Simulation summary

compound	case	method	calculated band gap Eg [eV]
antimony arsenide	(11-20)-oriented slab, about 10 Å thick, with Sn for the outermost Sb	LDA	0.00